Calculations on a Co-on-Mo substitution in MoN [Pnma, no. 62] (rich limits set by the pure elements or spontaneous vacancies, ignoring other compounds) with PBEsol on r2SCAN geometries (remark: not checked against measurements; the perfect host can distort, which makes this less sure) yield a defect formation energy of dissolved Co, Mo-rich chemical potentials, bulk Co reference of 1.63 eV and a defect formation energy of dissolved Co, N-rich chemical potentials, bulk Co reference of 0.56 eV. With HISS, we obtain for hydrogen interstitial in low-density a-InGaZnO4 with a density of 5.24 g cm⁻³ (mean over samples) (remark: a learned potential made the glass; not checked against measurements; some of its traps are shallow in r2SCAN, and may ionise in a larger cell) a (+1/-1) charge transition level below the conduction band minimum, between the most stable site of each charge state of 0.00 eV. With optB88-vdW//rev-vdW-DF2, we obtain for the reaction Mo(CH2CHCH2)Cp(CO)2(g) → Mo(s) + CH2CCH2(g) + 5/2 C2H2(g) + 2 CO(g) + 1/2 H2(g) (remark: this method missed its lab check, putting depositions too far uphill) a reaction energy (electronic) of 8.76 eV, a free energy of reaction, ΔG_r, at 200 °C and a partial pressure of 1 bar for each gas of 4.42 eV, a free energy of reaction, ΔG_r, at 300 °C and a partial pressure of 1 bar for each gas of 3.62 eV and a free energy of reaction, ΔG_r, at 400 °C and a partial pressure of 1 bar for each gas of 2.83 eV. With ωB97M-V//ωB97X-D3(BJ), we obtain for gaseous NiClBr (name: bromochloronickel) a ground-state 2S + 1 value of 3. Calculations on the reaction Ge-H* + MoO2Cl2 → Ge-MoO2Cl* + HCl (ligand exchange on a hydrogen-ended surface) on Ge(100)-(2×1)-H with singly H-terminated dimer atoms (1.28 nm² cell) with HSE06-D3(BJ)//r2SCAN+rVV10 with a ωB97M-V cluster correction (remark: not checked against measurements) yield an E_a (relative to the adsorbed state) of 1.30 eV, a transition-state energy relative to the separated reactants of 0.67 eV, a reverse activation barrier measured from the adsorbed final state of 0.74 eV and an overall energy barrier including desorption (largest rise from any state to a later one) of 1.30 eV. With optB88-vdW//rev-vdW-DF2, we obtain for the reaction AlH3I* → AlH3* + I* on Cu(111) (remark: the same calculation in rev-vdW-DF2 missed its lab check; a bond is so stretched that an adsorbate may be little more than its pieces) an activation energy from the adsorbed reactant of 0.11 eV. With r2SCAN+rVV10, we obtain for tetrakis(tert-butoxo)hafnium adsorbed on a full inhibitor layer of butanethiol (bound by BuSH + OH* → C4H9S* + H2O; 3.3 per nm²), less one molecule per cell, on amorphous HfO2 with 6.7 OH/nm² (1.19 nm² cell) (remark: not checked against measurements; crowded by its periodic images; one patch of a glass that a learned potential made) an adsorption energy for molecular (undissociated) adsorption, negative if favourable of -1.02 eV. Calculations on an isolated system of one neutral strontium atom and one neutral lanthanum atom (lowest electronic state found, relative to the separate atoms) with scalar-relativistic Hartree-Fock (remark: not checked against measurements) yield an interaction energy at a separation of 0.35 Å of 8280.5 eV, an interaction energy at a separation of 0.4 Å of 5668.3 eV, an interaction energy at a separation of 0.45 Å of 4059.7 eV, an interaction energy at a separation of 0.5 Å of 3014.5 eV, an interaction energy at a separation of 0.6 Å of 1745.5 eV and an interaction energy at a separation of 0.7 Å of 1027.8 eV. Calculations on the reaction Hf(NMe2)4 → C8H23HfN4* + H* (by C-H scission; Hf(NMe2)4 = tetrakis(dimethylamido)hafnium) at a full inhibitor layer of trimethoxy(propyl)silane (bound by Si(nPr)(OMe)3 → SiC6H15O3* + ½ H2; 1.9 per nm²), less one molecule per cell, on bare Ru(0001) (1.57 nm² cell) with rev-vdW-DF2//r2SCAN+rVV10 (remark: not checked against measurements; an unconfirmed saddle) yield a transition-state energy relative to the separated reactants of -1.17 eV, an activation energy E_a referenced to the adsorbed state of 0.25 eV and a TS energy on the inhibited surface relative to that on the uninhibited surface, each at its best site of 1.67 eV. With optB88-vdW//rev-vdW-DF2, we obtain for the reaction NbH3Cp2(g) + 8 SiH3Cl(g) → NbSi2(s) + 2 cyclo[CH(SiH3)CHCHCHCH](g) + 4 SiCl2(g) + 21/2 H2(g) (remark: this method missed its lab check, putting depositions too far uphill) a reaction energy (electronic) of 4.83 eV, a free energy of reaction, ΔG_r, at 200 °C and a partial pressure of 1 bar for each gas of -0.14 eV, a free energy of reaction, ΔG_r, at 300 °C and a partial pressure of 1 bar for each gas of -1.06 eV and a free energy of reaction, ΔG_r, at 400 °C and a partial pressure of 1 bar for each gas of -2.00 eV. Calculations on polar orthorhombic (Pca2_1) Hf0.5Zr0.5O2, Gd on 3.12% of cation sites, Sc on 3.12% of cation sites, compensating O vacancies on 1.56% of O sites (stress-free, one quasi-random Hf15Zr15GdScO63 cell) with r²SCAN (remark: not checked against measurements) yield an orientationally averaged ε_∞ of 4.83. With HSE, we obtain for a Pd interstitial defect in rhombohedral GeTe a d_NN(Pd–Ge) at q = 0 of 2.54 angstrom.